DFT results

Within r²SCAN, a periodically ordered alloy containing 1 Ge_Ga per 8 Ga lattice sites in gallium nitride [P6₃mc] (wurtzite-type, uncharged Ga₇GeN₈ cell in space group P3m1, [0001] tensile loading with all other stresses relaxed to zero) (remark: run without spin, though a magnetic state lies lower at the highest stress) is found to have a length of the most stretched Ge–N bond at 11.2% tensile strain of 2.254 angstrom, a length of the most stretched Ge–N bond at 11.9% tensile strain of 2.308 angstrom, a length of the most stretched Ge–N bond at 12.5% tensile strain of 2.451 angstrom, a length of the most stretched Ge–N bond at 13.1% tensile strain of 2.471 angstrom, a length of the most stretched Ge–N bond at 13.8% tensile strain of 2.552 angstrom and a length of the most stretched Ge–N bond at 14.4% tensile strain of 2.587 angstrom.
An O atom (neighbours Zn at 2.03 Å (which has 5 O), In at 2.15 Å (5 O), In at 2.16 Å (6 O), In at 2.21 Å (5 O)) in amorphous In-Ga-Zn oxide (In:Ga:Zn = 5:1:6) (defect-free, quenched sample 5) was studied in LAK ΔSCF on r2SCAN geometries (remark: not checked against measurements; a learned potential made the glass), where its O 1s BE shift vs. mean O BE of the defect-free film equals 0.12 eV.
SiH3N(CH3)2 adsorbed on Si-terminated tetragonal WSi2(112) precovered with 4.0 N(CH3)2 per nm² (1.24 nm² cell) was studied in RPBE//rev-vdW-DF2 (remark: the same calculation in rev-vdW-DF2 missed its lab check on clean surfaces; it binds differently on the clean surface), where its shift in adsorption energy vs. the clean surface (positive if weaker) equals 0.50 eV.
Within r²SCAN, an O atom (bonded to 2 In and 1 Zn at 2.01 to 2.06 Å) in amorphous In-Ga-Zn-O (In:Ga:Zn = 2:1:2) (quenched, defect-free, sample ID 6) (remark: such values missed their lab check; a learned potential made the glass) is found to have a NQCC C_Q for ¹⁷O of 3.74 MHz and an asymmetry ηQ of the quadrupole coupling tensor of 0.61.